{"formula": "clean (110) surface of tungsten", "case": "reaction [C2H5O]* + Ru(tmm)(CO)3 → [C2H5O]Ru(tmm)(CO)2* + CO (Ru(tmm)(CO)3 = tricarbonyl(trimethylenemethane)ruthenium) at a full inhibitor layer of ethanol (bound by EtOH → C2H5O* + ½ H2; 6.7 per nm²), cell footprint 1.48 nm², gas pressure set to 10 Pa", "xc": "transition-state theory on rev-vdW-DF2//r2SCAN+rVV10", "remark": "not checked against measurements; from a constrained structure, not a true saddle; with estimated vibrations", "log10 of the rate constant of the reaction from the adsorbed state in s⁻¹ (250 °C)": -41.2}
{"formula": "amorphous-phase InGaZnO4", "case": "O atom (bonded to 3 In and 1 Ga; 3.82 Å from the defect) at interstitial H (charge +1; as a hydroxyl; nearest metals Zn at 2.2 Å, Ga at 2.3 Å, In at 2.4 Å, In at 2.6 Å and Zn at 2.7 Å)", "xc": "r2SCAN", "remark": "such values missed their lab check; a learned potential made the glass; the sign means little, as η is near 1", "quadrupole coupling C_Q of ¹⁷O [MHz]": 1.13, "field-gradient asymmetry η": 0.90}
{"formula": "TiO2 in the rutile structure with Ti partially replaced by Sc and Sb (1 and 1, respectively, in 8 formula units)", "case": "lowest arrangement found, stress-free, space group C2/m, the ideal rutile cell's axes a ≤ b, single domain at 0 K and fixed strain", "xc": "r2SCAN+rVV10 with PBEsol's Born charges and ε∞", "remark": "this method missed its lab check; undoped rutile TiO2 comes out much too soft", "permittivity between fields of ±1 MV/cm (along c)": 158, "polarization induced by 1 MV/cm (along c) [μC/cm²]": 13.88, "energy density stored at 1 MV/cm (along c) [J/cm³]": 6.30}
{"formula": "gaseous GeH2I", "case": "name: iodogermyl radical", "xc": "ωB97M-V without VV10//ωB97X-D3(BJ)", "dipole moment [D]": 1.39}
{"formula": "gas-phase dissociative electron attachment e⁻ + MgCl(SMe) → Mg(SMe)⁻ + Cl", "xc": "r2SCAN-D4//ωB97X-D3(BJ)", "remark": "not checked against measurements", "thermochemical threshold energy at 0 K [eV]": 3.49}
{"formula": "amorphous InGaO_x (In/Ga = 2/1)", "case": "In atom (bonded to 6 O; 2.67 Å from the defect) at interstitial H (charge -1; as a hydroxyl; nearest metals Ga at 2.4 Å, In at 2.4 Å, Ga at 2.4 Å, In at 2.7 Å and Ga at 2.7 Å)", "xc": "r2SCAN", "remark": "such values missed their lab check, which had only other elements; a learned potential made the glass; the structure isn't a minimum in HSE06; metals trap two of the electrons, and in HSE06 such forms are almost never as stable as charge +1", "quadrupole coupling C_Q of ¹¹⁵In [MHz]": -251, "field-gradient asymmetry η": 0.36}
{"formula": "CH3C(CH)N adsorbed on Mo(110)", "xc": "RPBE//rev-vdW-DF2", "remark": "the same calculation in rev-vdW-DF2 missed its lab check", "formation energy (against CH4(g), NH3(g) and H2(g)) [eV]": 2.42}
{"formula": "surface step cyclo[CH2CH2CHCHCH2CHCHCH]* → cyclo[CH2CHCHCHCH2CHCHCH]* + H* on the Al-terminated θ-CuAl2(001) surface", "xc": "r2SCAN+rVV10//rev-vdW-DF2", "remark": "not checked against measurements", "reaction energy (each species adsorbed separately) [eV]": 0.32}
{"formula": "short-circuited metal-insulator-metal stack (metal: Al(111), insulator: wurtzite Al0.67Sc0.33N(0001))", "case": "monodomain ferroelectric 12 cation layers thick, fcc Al strained to be commensurate with it, less abundant cation ordered into zigzag chains, sharp interfaces", "xc": "TASK on r2SCAN+rVV10 geometries", "remark": "not checked against measurements; an electrode reconstructed", "out-of-plane electric field in the film (negative if it opposes the polarization) [MV/cm]": 0.9}
{"formula": "gas-phase dissociation Bi(OMe)3 → Bi(OMe)2 + OCH3", "xc": "r2SCAN-D4//ωB97X-D3(BJ)", "remark": "not checked against measurements", "bond dissociation energy at 0 K [eV]": 2.61}
{"formula": "gas-phase ion-pair formation e⁻ + RuCp → Ru⁺ + Cp⁻ + e⁻", "xc": "ωB97M-V//ωB97X-D3(BJ)", "remark": "not checked against measurements; unsure, as CCSD(T) disagrees; an atom's spin-orbit lowering may be too small", "thermochemical threshold energy at 0 K [eV]": 8.42}
{"formula": "reaction WHF5(g) → WHF4(g) + F(g)", "xc": "PBE0-D3(BJ)//ωB97X-D3(BJ)", "remark": "not checked against measurements", "bond dissociation energy at 0 K [eV]": 4.29}